Computed values

* V$_7$Ru(100) surface [#139], 4.2 Å thick film: r2SCAN+SOC (remark: doubtful: it includes the strain energy of another functional's geometry) E$_{surf}$ 2.89 J/m²
* Zn2Cr3O8 [C2/m], (100) surface, 4.7 Å film: MACE-MPA-0 (machine-learned potential) E$_{surf}$ 0.61 J/m²
* ordered Sr$_{0.5}$Ca$_{2.5}$Mg$_2$(110) surface [#123], 11.1 Å thick film: GGA-PBEsol E$_{surf}$ 0.58 J/m²
* MgSc$_5$Se$_6$(010) surface [#12], 17.2 Å thick film: GAM (remark: doubtful: it includes the strain energy of another functional's geometry) E$_{surf}$ 0.63 J/m²